According to GGA-PBEsol, CsCdBr$_{3}$ (space group P6$_{3}$/mmc, hexagonal) (under +5.4% shear between [11$\bar{2}$0] and [1$\bar{1}$00]) has an avg. NN distance r$_{NN}$ of 2.955 angstrom, a minimum distance from Br to its nearest neighbors of 2.754 angstrom and a maximum first-shell bond length around bromine of 2.784 angstrom.

At the rev-vdW-DF2 level, Ga$_{4}$O (space group P$\bar{4}$3m, cubic) (lattice parameters set to Ga$_{4}$N values) shows an avg. NN distance r$_{NN}$ of 2.020 angstrom and a mean distance between the oxygen site and the 4 closest atoms of 2.020 angstrom.

According to r²SCAN, SnAs (space group Fm-3m) (on the lattice of SnSb) has an avg. NN distance r$_{NN}$ of 3.071 angstrom and a mean distance between the arsenic site and the 6 closest atoms of 3.071 angstrom.

According to GGA-PBEsol, ZrTa$_{5}$C$_{6}$ (space group P2/m, monoclinic) (biaxially strained by -3% in the (001) plane, cell otherwise fixed) has an avg. NN distance r$_{NN}$ of 2.181 angstrom, a minimum distance from Ta to its nearest neighbors of 2.167 angstrom and a maximum first-shell bond length around tantalum of 2.200 angstrom.

According to GGA-PBE, Hf$_{2}$SnSiO$_{8}$ (space group I$\bar{4}$m2, tetragonal) (biaxially strained by +3% in the (001) plane, cell otherwise fixed) has an avg. NN distance r$_{NN}$ of 1.879 angstrom, a minimum distance from Si to its nearest neighbors of 1.674 angstrom and a maximum first-shell bond length around silicon of 1.674 angstrom.

According to r²SCAN, Hf3ZrO8 (space group P-42m) (-2.25% biaxial strain in the (001) plane, other dimensions held) has an avg. NN distance r$_{NN}$ of 2.039 angstrom, a minimum distance from Zr to its nearest neighbors of 2.054 angstrom and a maximum first-shell bond length around zirconium of 2.054 angstrom.

At the GGA-PBEsol level, a sheet of Mo$_{4}$Se$_{7}$S (both in-plane lattice constants changed by -1%) shows an avg. NN distance r$_{NN}$ of 2.467 angstrom, a thickness between the outermost atoms of 3.397 angstrom, a minimum distance from Mo to its nearest neighbors of 2.383 angstrom and a maximum first-shell bond length around molybdenum of 2.514 angstrom.

According to GGA-PBEsol, FeNiO$_{2}$ (space group C2/m, monoclinic) ([010] axis strained by -2.25%, remaining dimensions unchanged) has an avg. NN distance r$_{NN}$ of 2.063 angstrom, a minimum distance from Ni to its nearest neighbors of 2.065 angstrom and a maximum first-shell bond length around nickel of 2.091 angstrom.

According to GGA-PBEsol, Pb$_{2}$BiTaO$_{6}$ (space group Amm2, orthorhombic) (biaxially strained by -2.25% in the (001) plane, cell otherwise fixed) has an avg. NN distance r$_{NN}$ of 2.055 angstrom, a minimum distance from Ta to its nearest neighbors of 1.853 angstrom and a maximum first-shell bond length around tantalum of 1.892 angstrom.

According to GGA-PBEsol, TiO$_{2}$ (space group P3$_{2}$21, trigonal) (biaxially strained by +2.4% in the (11$\bar{2}$0) plane, cell otherwise fixed) has an avg. NN distance r$_{NN}$ of 1.828 angstrom, a minimum distance from Ti to its nearest neighbors of 1.825 angstrom and a maximum first-shell bond length around titanium of 1.831 angstrom.

According to DFT-LDA, Y$_{2}$Ga$_{2}$AlInN$_{6}$ (space group P1, triclinic) ([001] axis strained by +1.5%, remaining dimensions unchanged) has an avg. NN distance r$_{NN}$ of 1.984 angstrom, a minimum distance from Y to its nearest neighbors of 2.221 angstrom and a maximum first-shell bond length around yttrium of 2.335 angstrom.

At the GGA-PBEsol level, a sheet of MoTe$_{2}$ (both in-plane lattice constants changed by +0.5%) shows an avg. NN distance r$_{NN}$ of 2.704 angstrom, a thickness between the outermost atoms of 3.592 angstrom, a minimum distance from Te to its nearest neighbors of 2.704 angstrom and a maximum first-shell bond length around tellurium of 2.704 angstrom.

According to GGA-PBE, Sn7Si5 (space group P3m1) (-3% biaxial strain in the (0001) plane, other dimensions held) has an avg. NN distance r$_{NN}$ of 2.566 angstrom, a minimum distance from Si to its nearest neighbors of 2.347 angstrom and a maximum first-shell bond length around silicon of 2.603 angstrom.

According to GGA-PBE, Cs$_{2}$LiMnC$_{6}$N$_{6}$ (space group Fm$\bar{3}$m, cubic) ([110] axis strained by -3%, remaining dimensions unchanged) has an avg. NN distance r$_{NN}$ of 1.601 angstrom, a minimum distance from N to its nearest neighbors of 1.176 angstrom and a maximum first-shell bond length around nitrogen of 1.177 angstrom.

At the DFT-LDA level, ScTaO$_{4}$ (space group P$\bar{4}$m2, tetragonal) (under 7.5 GPa) (remark: doubtful) shows an avg. NN distance r$_{NN}$ of 1.988 angstrom, a minimum distance from Ta to its nearest neighbors of 1.957 angstrom and a maximum first-shell bond length around tantalum of 1.957 angstrom.

According to PBE+D3(BJ), TaW$_{2}$MoSe$_{8}$ (space group Pmm2, orthorhombic) (biaxially strained by +2% in the (010) plane, cell otherwise fixed) has an avg. NN distance r$_{NN}$ of 2.556 angstrom, a minimum distance from Mo to its nearest neighbors of 2.552 angstrom and a maximum first-shell bond length around molybdenum of 2.558 angstrom.

According to GGA-PBE, Pb2Si4CGe5 (space group P3m1) (on the lattice of Sn2Si4CGe5) has an avg. NN distance r$_{NN}$ of 2.335 angstrom and a mean distance between the lead site and the 4 closest atoms of 2.650 angstrom.

According to GGA-PBEsol, ZrSi$_{2}$N$_{4}$ (space group Cc, monoclinic) (lattice parameters set to GeSi$_{2}$N$_{4}$ values) has an avg. NN distance r$_{NN}$ of 1.755 angstrom and a mean distance between the zirconium site and the 4 closest atoms of 2.057 angstrom.

At the GGA-PBE level, CoPd (space group P$\bar{6}$m2, hexagonal) (lattice parameters set to CoCu values) shows an avg. NN distance r$_{NN}$ of 2.499 angstrom and a mean distance between the palladium site and the 12 closest atoms of 2.535 angstrom.

According to DFT-LDA, Cd$_{8}$S$_{5}$Se$_{3}$ (space group Pm, monoclinic) ([001] axis strained by +1%, remaining dimensions unchanged) has an avg. NN distance r$_{NN}$ of 2.528 angstrom, a minimum distance from Se to its nearest neighbors of 2.595 angstrom and a maximum first-shell bond length around selenium of 2.621 angstrom.

According to GGA-PBEsol, InGa$_{2}$AlSb$_{4}$ (space group Pmm2, orthorhombic) (biaxially strained by -2.25% in the (100) plane, cell otherwise fixed) has an avg. NN distance r$_{NN}$ of 2.636 angstrom, a minimum distance from Sb to its nearest neighbors of 2.616 angstrom and a maximum first-shell bond length around antimony of 2.755 angstrom.

At the GGA-PBEsol level, LaCeH$_{6}$ (space group R$\bar{3}$m, rhombohedral) (biaxially strained by -3.6% in the (11$\bar{2}$0) plane, cell otherwise fixed) shows an avg. NN distance r$_{NN}$ of 2.223 angstrom, a minimum distance from H to its nearest neighbors of 2.189 angstrom and a maximum first-shell bond length around hydrogen of 2.710 angstrom.

According to r²SCAN, BaSrHf2O6 (space group P4/mmm) (+1.2% shear strain between [110] and [001]) has an avg. NN distance r$_{NN}$ of 2.228 angstrom, a minimum distance from Hf to its nearest neighbors of 2.040 angstrom and a maximum first-shell bond length around hafnium of 2.094 angstrom.

At the GGA-PBE level, a sheet of W2Se3O shows an avg. NN distance r$_{NN}$ of 2.305 angstrom, a thickness between the outermost atoms of 3.557 angstrom, a cell length a of 3.193 angstrom, a unit-cell parameter b of 5.478 angstrom and a mean distance between the oxygen site and the 3 closest atoms of 2.094 angstrom.

According to GGA-PBEsol, YSc$_{3}$O$_{6}$ (space group R3, rhombohedral) ([0001] axis strained by +2.4%, remaining dimensions unchanged) has an avg. NN distance r$_{NN}$ of 2.107 angstrom, a minimum distance from Y to its nearest neighbors of 2.186 angstrom and a maximum first-shell bond length around yttrium of 2.407 angstrom.

According to GGA-PBE, HfNbV2O8 (space group C2/m) (on the lattice of HfNbIr2O8) has an avg. NN distance r$_{NN}$ of 2.018 angstrom and a mean distance between the vanadium site and the 6 closest atoms of 2.021 angstrom.

At the GGA-PBEsol level, rock-salt LiH (biaxially strained by -3.6% in the (111) plane, cell otherwise fixed) shows an avg. NN distance r$_{NN}$ of 1.943 angstrom, a minimum distance from H to its nearest neighbors of 1.943 angstrom and a maximum first-shell bond length around hydrogen of 1.943 angstrom.

At the r²SCAN level, AuAg$_{2}$PdIn (space group R3m, rhombohedral) (biaxially strained by -3.6% in the (0001) plane, cell otherwise fixed) shows an avg. NN distance r$_{NN}$ of 2.779 angstrom, a minimum distance from Au to its nearest neighbors of 2.852 angstrom and a maximum first-shell bond length around gold of 2.919 angstrom.

At the GGA-PBEsol level, a sheet of W$_{4}$Te$_{3}$S$_{5}$ (both in-plane lattice constants changed by +0.75%) shows an avg. NN distance r$_{NN}$ of 2.491 angstrom, a thickness between the outermost atoms of 3.468 angstrom, a minimum distance from W to its nearest neighbors of 2.372 angstrom and a maximum first-shell bond length around tungsten of 2.825 angstrom.

At the GGA-PBE level, PtRu$_{3}$GeSi$_{3}$ (space group Pm, monoclinic) (lattice parameters set to PtNi$_{3}$GeSi$_{3}$ values) shows an avg. NN distance r$_{NN}$ of 2.386 angstrom and a mean distance between the ruthenium site and the 10 closest atoms of 2.569 angstrom.

According to GGA-PBEsol, ZnSnAl$_{4}$O$_{8}$ (space group C2/m, monoclinic) (biaxially strained by +1.5% in the (001) plane, cell otherwise fixed) has an avg. NN distance r$_{NN}$ of 1.912 angstrom, a minimum distance from Sn to its nearest neighbors of 2.295 angstrom and a maximum first-shell bond length around tin of 2.302 angstrom.

According to GGA-PBE, In$_{4}$AlAs$_{5}$ (space group R3m, rhombohedral) (lattice parameters set to In$_{4}$AlP$_{5}$ values) has an avg. NN distance r$_{NN}$ of 2.518 angstrom and a mean distance between the arsenic site and the 4 closest atoms of 2.542 angstrom.